gaseous Co(CO)2(NO)(NMe3), name: dicarbonyl(nitrosyl)(trimethylamine)cobalt by ωB97X-D3(BJ) => central atom–ligand distance d(Co–C) 1.834 Å, distance from the Co centre to the nearest ligand N atom 1.715 Å, longest centre–ligand distance r_max(Co–N) 2.134 Å, bond angle ∠(C–Co–C) 103 deg, min ∠C-Co-N 101 deg, largest carbon–cobalt–nitrogen bond angle 120 deg